Simulation summary

## Ru(tmm)(CO) adsorbed on Ru(0001), tmm: trimethylenemethane
rev-vdW-DF2 results
remark: this method missed its lab check
formation energy taking Ru(s), CH4(g), H2O(g) and H2(g) as the reference states: 4.25 eV

## β-silicon nitride [No. 176], Si vacancy adjacent to an interstitial O atom, charge -3, spin 1/2, about Cs symmetry, nucleus: N with 2 Si at 1.61 to 1.62 Å, 2.71 Å from the atom with the most spin, mean of 2 alike
r²SCAN on HSE06 geometries results
remark: in a test radical the isotropic part was over 25% off the all-electron value
¹⁴N isotropic hyperfine coupling constant: 3.06 MHz
¹⁴N anisotropic hyperfine constant b (A∥ = a + 2b): 1.36 MHz

## the reaction AlHF2* → AlF2* + H* on Al-terminated Al3Ti(110)
harmonic transition-state theory on RPBE//rev-vdW-DF2 results
base-10 logarithm of the forward reaction rate constant in s⁻¹ at 200 °C: 10.2
base-10 logarithm of the forward reaction rate constant in s⁻¹ at 300 °C: 10.8
base-10 logarithm of the forward reaction rate constant in s⁻¹ at 400 °C: 11.2
log10 of the backward rate constant in site⁻¹ s⁻¹ at 300 °C and unit coverages: 11.0
log10 of the reaction probability per gas-surface collision at 300 °C: 0.0

## bond scission in SiH3Cl* yielding SiH2Cl* + H* on TiSi2(111) (Strukturbericht C54, Si-terminated, 8.8 preadsorbed Si* per nm²), simulation cell of 1.36 nm² in the surface plane
harmonic transition-state theory on r²SCAN+rVV10//rev-vdW-DF2 results
remark: the same calculation in rev-vdW-DF2 missed its lab check on clean surfaces' barriers
base-10 logarithm of the forward reaction rate constant in s⁻¹ at 200 °C: 2.6
base-10 logarithm of the forward reaction rate constant in s⁻¹ at 300 °C: 4.2
base-10 logarithm of the forward reaction rate constant in s⁻¹ at 400 °C: 5.2
log10 of the backward rate constant in site⁻¹ s⁻¹ at 300 °C and unit coverages: -1.1
log10 of the reaction probability per gas-surface collision at 300 °C: -8.3

## Ta_Ni substitution at the Σ3 (112)[1-10] STGB in CsCl-type NiAl, solute coverage 4.98 atoms/nm²
r²SCAN results
nearest-neighbour Ta–Al spacing (minimum): 2.46 Å
nearest-neighbour Ta–Ni spacing (minimum): 2.73 Å
Q_Bader of solute Ta: -1.32 e
additional expansion perpendicular to the boundary plane vs. the clean boundary: 0.36 Å

## monoclinic hafnium oxide [No. 14], interstitial Fe atom, charge +3, spin 3/2, about Ci symmetry, nucleus: Hf with 7 O at 2.02 to 2.24 Å and 1 Fe at 2.59 Å, 2.59 Å from the atom with the most spin, mean of 2 alike
PBEsol on HSE06 geometries results
atomic spin population (Voronoi partitioning): -0.009 electrons

## gaseous Al(OMe)⁺, doublet, cation of: methoxoaluminium
ωB97X-D3(BJ) results
net atomic charge of aluminum in the Hirshfeld scheme: 1.06 e
sum of Hirshfeld atomic charges over the OCH3 ligand: -0.06 e
Hirshfeld spin population on the Al atom: 0.95
methoxido ligand spin population from Hirshfeld analysis: 0.05

## dipolar dissociation (DD) channel e⁻ + AlHI → I⁻ + [AlH]⁺ + e⁻ (gas phase)
PBE0-D3(BJ)//ωB97X-D3(BJ) results
remark: not checked against measurements
reaction threshold energy from thermochemistry at 0 K: 7.55 eV

## amorphous InGaZnO4 of low density (5.53 g/cm³), O atom (bonded to 1 In and 2 Ga; 2.86 Å from the defect) at interstitial H (charge +1; as a hydroxyl; nearest metals Ga at 2.4 Å, Ga at 2.5 Å, In at 2.7 Å, Ga at 2.8 Å and In at 3.5 Å)
r²SCAN results
remark: not checked against measurements; a learned potential made the glass; without the cell's charged background, about 0.2 eV higher per unit of positive charge; with the core hole its sign may differ
initial-state oxygen 1s core-electron binding energy minus its mean value in the film without defects: 0.54 eV
O 1s BE shift (initial state only, same atom, defective minus pristine): 0.41 eV

## the gas-phase ion-pair formation e⁻ + CdCl → Cd⁺ + Cl⁻ + e⁻
ωB97M-V//ωB97X-D3(BJ) results
remark: not checked against measurements
reaction threshold energy from thermochemistry at 0 K: 7.21 eV

## amorphous In-Ga-Zn oxide (In:Ga:Zn = 3:1:1), O atom (neighbours In at 2.05 Å (which has 6 O), In at 2.07 Å (5 O), In at 2.09 Å (6 O)), defect-free, quenched sample 2, 1 eV broadening, energy scale calibrated to ZnO's measured peak
r²SCAN with a full core hole results
remark: such values missed their lab check; a learned potential made the glass
E_onset (O K-edge, σ = 0.25 Mb): 531.38 eV
center of gravity of the O K-edge absorption from 528 to 548 eV: 538.61 eV
photon energy of the 1st of 3 absorption maxima at the oxygen K edge: 533.0 eV
E_peak (O K-edge XAS, 2nd of 3 peaks): 535.6 eV
energy position of peak 3 of 3 in the O K-edge absorption spectrum: 538.0 eV

## Si2H6(ads) → 2 SiH3(ads) on TaSi2(10-12) with Si termination
harmonic transition-state theory on RPBE//rev-vdW-DF2 results
remark: an adsorbate has partly split; it probably has a faster way to split; no saddle, as the path falls straight to the products
base-10 logarithm of the forward reaction rate constant in s⁻¹ at 200 °C: 10.5
base-10 logarithm of the forward reaction rate constant in s⁻¹ at 300 °C: 10.9
base-10 logarithm of the forward reaction rate constant in s⁻¹ at 400 °C: 11.1